Simulation summary

Compound & Space group & System & Theory & Remark & C$_{Q}$(¹¹⁵In) [MHz] & N↑ − N↓ in the atom's Voronoi cell [electrons] \\
\hline
bixbyite In2O3 & Ia-3 & Hf on In's site next to Zn on In's site, charge +1, spin 1/2, on the In site with 6 O at a mean 2.19 Å and the In site with 6 O at a mean 2.19 Å, about C1 symmetry, nucleus: In with 6 O at 2.12 to 2.34 Å, 4.77 Å from the atom with the most spin & r2SCAN on HSE06 geometries & a lower, rearranged state exists & -113 & -0.002 \\